Crystal & Case & Theory & Result \\
\hline
gaseous Cu(hfac)2(C5H6N2) (C5H6N2 has SMILES Cc1ccncn1) & from the crystal with space group I41/a, 8 formula units per primitive cell & rev-vdW-DF2 & total dipole moment μ$_{tot}$ 7.66 D; ⟨Cu–O⟩ 2.017 Å; ⟨Cu–N⟩ 1.998 Å \\
gaseous Sn(OH)2 & - & ωB97X-D3(BJ) & μ$_{tot}$ 2.57 D \\
gaseous NbHCp(OH)(CO)3 & - & ωB97X-D3(BJ) & μ$_{tot}$ 3.56 D \\
gaseous Hf(CH3O)2(CH3)2 & - & ωB97X-D3(BJ) & μ$_{tot}$ 2.13 D \\
gaseous HfBrCl3 & - & ωB97X-D3(BJ) & μ$_{tot}$ 0.10 D \\
gaseous Ta(NH2)3F2 & - & ωB97X-D3(BJ) & μ$_{tot}$ 0.00 D \\
gaseous WO(CH3C(O)O)F3 & - & ωB97X-D3(BJ) & μ$_{tot}$ 3.88 D \\
gaseous IrH(SiCl3)(MeCp) & - & ωB97X-D3(BJ) & μ$_{tot}$ 4.33 D \\
gaseous Cu(SiCl2I) & - & ωB97X-D3(BJ) & μ$_{tot}$ 5.41 D \\
gaseous Ge(hmds)(OH) & name: (bis(trimethylsilyl)amido)(hydroxo)germanium & ωB97M-V without VV10//ωB97X-D3(BJ) & μ$_{tot}$ 1.09 D \\
gaseous Mo(SiCl3)Cp(CO)2 & - & ωB97X-D3(BJ) & μ$_{tot}$ 4.23 D \\
gaseous WO(OH)BrCl2 & - & ωB97X-D3(BJ) & μ$_{tot}$ 2.64 D \\